Relaxed structures from a DFT study of WF6 adsorbed on bare GaP(110)

They can include metastable forms and reference structures, such as a clean host or a free molecule. Learned potentials proposed many of the starting structures, and made any amorphous part.

A slab (F6Ga30P30W), relaxed in r2SCAN+rVV10 with the first 24 atoms held:
67
Lattice="11.5331 0 0 0 10.8735 0 0 0 29" pbc="T T F"
P 1.923 1.507 5
P 5.767 1.509 5
P 9.61 1.507 5
P 1.922 6.945 5.001
P 5.767 6.945 5
P 9.611 6.945 5.001
Ga 0 0.376 5.609
Ga 3.845 0.375 5.609
Ga 7.688 0.375 5.609
Ga 0 5.812 5.609
Ga 3.845 5.813 5.609
Ga 7.689 5.813 5.609
Ga 1.923 2.694 7.054
Ga 5.767 2.695 7.055
Ga 9.611 2.694 7.054
P 0 4.058 7.123
P 3.844 4.06 7.124
P 7.689 4.06 7.124
Ga 1.922 8.131 7.055
Ga 5.767 8.131 7.055
Ga 9.611 8.131 7.055
P 0 9.496 7.125
P 3.844 9.496 7.125
P 7.689 9.496 7.125
P 1.931 1.372 9.046
P 5.758 1.371 9.046
P 9.611 1.353 9.031
Ga 0.004 5.458 9.031
Ga 7.685 5.459 9.032
P 9.611 6.835 9.048
Ga 3.844 5.443 9.052
P 1.925 6.829 9.053
P 5.764 6.829 9.053
Ga 3.844 10.849 9.064
Ga 0.015 10.865 9.051
Ga 7.674 10.865 9.051
Ga 9.611 2.762 10.925
P 0.01 4.08 10.923
P 7.68 4.079 10.925
Ga 1.92 2.704 11.018
Ga 5.77 2.703 11.019
P 3.845 4.061 10.973
P 0.002 9.495 10.985
P 3.844 9.459 10.995
P 7.687 9.494 10.984
Ga 1.911 8.088 11.088
Ga 5.777 8.089 11.088
Ga 9.611 8.114 11.069
Ga 0.108 0.36 12.507
Ga 3.845 0.363 12.474
Ga 7.583 0.358 12.508
Ga 3.844 5.791 12.531
Ga 7.737 5.694 12.605
Ga 11.484 5.689 12.609
P 9.612 1.453 12.927
P 1.963 1.548 13.108
P 5.727 1.547 13.108
P 1.897 6.88 13.13
P 5.79 6.882 13.129
P 9.611 6.957 13.099
F 8.29 3.911 13.978
F 10.94 3.893 13.959
W 9.615 3.067 15.129
F 8.169 1.931 15.342
F 11.057 1.931 15.354
F 9.641 4.827 15.71
F 9.602 2.84 16.968

A slab (F6Ga30P30W), relaxed in r2SCAN+rVV10 with the first 24 atoms held:
67
Lattice="11.5331 0 0 0 10.8735 0 0 0 29" pbc="T T F"
P 1.923 1.507 5
P 5.767 1.509 5
P 9.61 1.507 5
P 1.922 6.945 5.001
P 5.767 6.945 5
P 9.611 6.945 5.001
Ga 0 0.376 5.609
Ga 3.845 0.375 5.609
Ga 7.688 0.375 5.609
Ga 0 5.812 5.609
Ga 3.845 5.813 5.609
Ga 7.689 5.813 5.609
Ga 1.923 2.694 7.054
Ga 5.767 2.695 7.055
Ga 9.611 2.694 7.054
P 0 4.058 7.123
P 3.844 4.06 7.124
P 7.689 4.06 7.124
Ga 1.922 8.131 7.055
Ga 5.767 8.131 7.055
Ga 9.611 8.131 7.055
P 0 9.496 7.125
P 3.844 9.496 7.125
P 7.689 9.496 7.125
Ga 0.006 0.022 9.033
Ga 7.684 0.022 9.033
P 9.611 1.397 9.05
Ga 0.014 5.429 9.049
Ga 7.675 5.43 9.05
P 1.93 6.809 9.048
P 5.759 6.809 9.048
P 9.611 6.792 9.029
Ga 3.845 0.002 9.053
P 1.928 1.392 9.052
P 5.762 1.392 9.052
Ga 3.844 5.415 9.063
Ga 9.612 8.196 10.927
P 0.011 9.514 10.925
P 7.678 9.514 10.925
P 3.845 4.034 10.998
P 0.005 4.055 10.98
P 7.685 4.056 10.98
Ga 1.919 8.136 11.025
Ga 5.77 8.136 11.025
P 3.845 9.495 10.976
Ga 1.917 2.656 11.082
Ga 5.772 2.657 11.082
Ga 9.611 2.683 11.067
Ga 3.845 0.356 12.529
Ga 0.104 5.785 12.51
Ga 3.845 5.805 12.492
Ga 7.587 5.785 12.511
Ga 7.728 0.274 12.582
Ga 11.495 0.272 12.583
P 9.612 6.882 12.91
P 1.902 1.454 13.126
P 5.788 1.455 13.126
P 9.611 1.514 13.097
P 1.952 6.982 13.118
P 5.738 6.983 13.118
F 8.391 9.325 13.977
F 10.836 9.328 13.975
W 9.615 8.418 15.162
F 8.412 7.039 15.495
F 10.821 7.04 15.489
F 8.447 9.253 16.334
F 10.786 9.252 16.333
